Computed values

| Crystal | Case | Method | Remark | Result |
|---|---|---|---|---|
| clean (110)-oriented NiAl surface | surface Ni atom (bonded to 6 Al and 3 Ni, and to S of the adsorbate; 0.1 Å below the adsorbate-free surface's top heavy atom) beside intact adsorbed SO2, surface coverage 1.08 nm⁻² | PBEsol ΔSCF on r2SCAN+rVV10 geometries | its lab check passed, but had no case like this | core-level Ni 2p3/2 binding energy (from the Fermi level, calibrated to one measured line) 853.00 eV; core-level Ni 2p3/2 binding-energy shift (relative to the substrate's own line) 0.13 eV |
| clean NiSi(010) surface (indexed in Pnma with b as the shortest axis) | surface Ni atom (bonded to 5 Si, and to Al of the adsorbate; 0.1 Å below the adsorbate-free surface's top heavy atom) beside reacted AlMe2Cl (split into CH3AlCl (on Ni and Si) and CH3 (on Si)), surface coverage 0.89 nm⁻² | PBEsol ΔSCF on r2SCAN+rVV10 geometries | its lab check passed, but had no case like this; the thin slab distorts; the surface is metastable, as it has a lower form; its calibration, in a metal, may not carry over; other products may be lower | core-level Ni 2p3/2 binding energy (from the Fermi level, calibrated to one measured line) 853.24 eV |